First-principles data

[r2SCAN+rVV10] hydroxylated monoclinic HfO2(-111), with 2.3 terminal OH and 2.3 bridging OH per nm², band of the Si-O stretch of O bonded to Hf and Si (mixed with the skeletal bend at Si bonded to three C and O; bend of OH bonded to two Hf; one mode per cell) at the reacting site after the step O-H* + SiMe3Cl → O-SiMe3* + HCl, 1.3 nm² cell (remark: the product may have lower forms): mean bond length ⟨r⟩ of the stretching bonds = 1.636 Å, Cartesian force constant of the bonded pair projected onto the bond axis = 24.1 eV/Å², weight of the assigned motion in the band = 50 %
[harmonic transition-state theory on r2SCAN+rVV10//rev-vdW-DF2] reaction Rh(acac)(cod)* + O* → Rh(acac)* + cyclo[CH(O)CH2CH2CHCHCH2CH2CH]* on Rh(211), acac: acetylacetonate, cod: 1,5-cyclooctadiene (remark: the same calculation in rev-vdW-DF2 missed its lab check on barriers; the saddle is only one stage's, and another may be higher; a much lower path may exist; DFT didn't follow the whole path; the slab's lower magnetic state isn't used): common logarithm of the rate constant of the forward reaction in s⁻¹ per site, at 200 °C and unit coverages = -16.9, common logarithm of the rate constant of the forward reaction in s⁻¹ per site, at 300 °C and unit coverages = -11.8, common logarithm of the rate constant of the forward reaction in s⁻¹ per site, at 400 °C and unit coverages = -8.2, log10(k_rev/s⁻¹) at 300 °C, per site at unit coverages = -16.1
[r2SCAN+rVV10] P42/nmc tetragonal Hf0.5Zr0.5O2, Sr on 3.12% of cation sites, compensating O vacancies on 1.56% of O sites, clamped to the polar phase's (001) plane at +1% biaxial strain, in its own lowest orientation, one quasi-random Zr16Hf15SrO63 cell (remark: the tetragonal cell is distorted, and is tetragonal only on average): mean Born charge of strontium = 2.64 e, mean Born charge of hafnium = 5.17 e, mean Born charge of zirconium = 5.29 e, mean Born charge of oxygen = -2.62 e
[LAK on r2SCAN geometries] F-43m SiGe containing 2.2×10²⁰ cm⁻³ of In_Si defects (0.926% of Si sites), ordered alloy, periodic array of neutral dopants, at the undoped r2SCAN lattice, no spin-orbit coupling (remark: not checked against measurements): E_V − E_F = 0.117 eV, conduction band edge energy measured from the Fermi level = 1.167 eV
[DFT-r2SCAN] LiTaO3 (#161), LiNbO3-type structure, in uniaxial strain normal to (11-20), lateral lattice held: volume change at 1.2% tensile strain = 1.2 %, volume change at 3% tensile strain = 3.0 %, volume change at 6% tensile strain = 6.0 %, volume change at 7.5% tensile strain = 7.5 %, volume change at 8.1% tensile strain = 8.1 %, volume change at 9% tensile strain = 9.0 %
[scalar-relativistic r2SCAN] two-atom system of uncharged B and Br in free space, lowest electronic state found: highest occupied molecular orbital energy at a separation of 0.9 Å = -3.72 eV, highest occupied molecular orbital energy at a separation of 1 Å = -4.09 eV, highest occupied molecular orbital energy at a separation of 1.1 Å = -4.33 eV, highest occupied molecular orbital energy at a separation of 1.2 Å = -4.53 eV, highest occupied molecular orbital energy at a separation of 1.3 Å = -4.72 eV, highest occupied molecular orbital energy at a separation of 1.4 Å = -4.94 eV
[r2SCAN+rVV10//rev-vdW-DF2] SiCl2 adsorbed on Si/Ti-terminated Ti5Si3(0001) (remark: the same calculation in rev-vdW-DF2 missed its lab check on binding energies; run without spin, with rev-vdW-DF2's change with spin added; the program warned about an electronic state; some starts fell apart, so it may be short-lived): ΔG of adsorption at 200 °C and a pressure of 10 Pa, harmonic adsorbate model = -2.53 eV, ΔG of adsorption at 300 °C and a pressure of 10 Pa, harmonic adsorbate model = -2.26 eV, ΔG of adsorption at 400 °C and a pressure of 10 Pa, harmonic adsorbate model = -2.00 eV
[r2SCAN+rVV10] amorphous InGaZnO4 with 6.9 OH/nm², reaction O-H* + Ti(NMe2)4 → O-Ti(NMe2)3* + HNMe2 (first ligand exchange), 1.16 nm² cell (remark: this method missed its lab check on barriers; a barrierless path may exist; one patch of a glass that a learned potential made; other bonds change too): E_a from the start of the path = 0.00 eV, E_TS relative to separated reactants = -2.10 eV, reverse reaction barrier relative to the adsorbed product state = 0.81 eV, effective energy barrier including the desorption step (largest climb from any state to any later state) = 0.61 eV